DFT results

Pd2Si [P-62m] by OFR2 -> near-Fermi-level density of states (DOS, window half-width ≈ 0.4 eV) 0.222 states/eV per atom
monoclinic Nb1 Pd1 [C2/m, #12], (100) facet, 9.1 Å thick by PBEsol -> theoretical energy band gap 0.00 eV
trigonal K3 O9 Ta2 Zr1 [P-3m1, #164], neutral vacancy on the tantalum sublattice, 30-atom supercell, elemental reference states by r2SCAN -> ΔE_f 20.32 eV
tetragonal In1 Sn2 Y2 [P4/mbm, #127], (100) facet, 3.9 Å thick by r2SCAN -> electron work function 4.59 eV
Li2CuTaTe4 [P-42m] by PBEsol (remark: doubtful) -> orientationally averaged effective hole mass (harmonic average) 0.760 m_0
tetragonal Au5 Ge1 In1 [P4/mmm, #123], tin substituting for indium, 1/4 substitution by r2SCAN -> a-axis length 4.382 angstrom, c-axis lattice parameter 6.892 angstrom, average nearest-neighbor distance at the 12-coordinate dopant site 3.020 angstrom, change in cell volume per atom 0.533 %
rhombohedral Ge1 In1 Te2 [R-3m, #166], (11-20) facet, 8.5 Å thick by LDA (remark: doubtful: it includes the strain energy of another functional's geometry) -> surface energy γ 0.42 J/m2
monoclinic C4 Ga3 O4 Sc1 Y4 [Pm, #6] by PBEsol -> volume 13.8 Å³/atom